Simulation summary

r²SCAN predicts that Na8Cu5O10 (Cm) has an electron DOS effective mass of 2.2 m₀, an effective conduction band density of states (300 K) of 8.2e+19 cm^-3, an energy separation to the next conduction band of the same spin of 0.17 eV, a hole eff. mass of 17 m₀, a density of states effective mass of holes of 18 m₀ and a hole effective density of states (Nv) at 300 K of 2e+21 cm^-3.
r²SCAN predicts that TiMnRhSi (F-43m) has an electron DOS effective mass of 2.1 m₀, an effective conduction band density of states (300 K) of 7.7e+19 cm^-3, an energy of the next conduction band above the lowest one of 0.00 eV, a hole eff. mass of 0.51 m₀, a density of states effective mass of holes of 0.99 m₀ and a hole effective density of states (Nv) at 300 K of 2.5e+19 cm^-3.
r²SCAN predicts that NaAg2(HF2)F2 (Fmm2) has an electron DOS effective mass of 0.55 m₀, an effective conduction band density of states (300 K) of 1e+19 cm^-3, a hole eff. mass of 2.3 m₀, a density of states effective mass of holes of 4.2 m₀, a hole effective density of states (Nv) at 300 K of 2.1e+20 cm^-3 and a ΔE(VB1–VB2) of 0.22 eV.
r²SCAN gives trirutile magnesium tantalate an electron DOS effective mass of 4.7 m₀, an effective conduction band density of states (300 K) of 2.6e+20 cm^-3, an energy of the next conduction band above the lowest one of 0.40 eV, a hole eff. mass of 2.0 m₀, a density of states effective mass of holes of 2.0 m₀ and a hole effective density of states (Nv) at 300 K of 7e+19 cm^-3.
r²SCAN predicts that GaAg2BO4 (I-4) has an electron DOS effective mass of 0.32 m₀, an effective conduction band density of states (300 K) of 4.5e+18 cm^-3, a hole eff. mass of 4.2 m₀, a density of states effective mass of holes of 12 m₀, a hole effective density of states (Nv) at 300 K of 1.1e+21 cm^-3 and a ΔE(VB1–VB2) of 0.15 eV.
r²SCAN predicts that ScAuS2 (R-3m) has an electron DOS effective mass of 2.5 m₀, an effective conduction band density of states (300 K) of 1e+20 cm^-3, an energy of the next conduction band above the lowest one of 0.72 eV, a hole eff. mass of 0.50 m₀, a density of states effective mass of holes of 0.79 m₀ and a hole effective density of states (Nv) at 300 K of 1.8e+19 cm^-3.
r2SCAN+rVV10 predicts that CaSr2Br6 (P42/mnm) has an electron DOS effective mass of 0.38 m₀, an effective conduction band density of states (300 K) of 5.9e+18 cm^-3, an energy of the next conduction band above the lowest one of 0.14 eV, a hole eff. mass of 2.1 m₀, a density of states effective mass of holes of 2.0 m₀ and a hole effective density of states (Nv) at 300 K of 7e+19 cm^-3.
r2SCAN+U gives PaMnSr2O6 (I4/mmm) an electron DOS effective mass of 5.7 m₀, an effective conduction band density of states (300 K) of 3.4e+20 cm^-3, an energy separation to the next conduction band of the same spin of 0.73 eV, a hole eff. mass of 1.4 m₀, a density of states effective mass of holes of 3.2 m₀ and a hole effective density of states (Nv) at 300 K of 1.4e+20 cm^-3.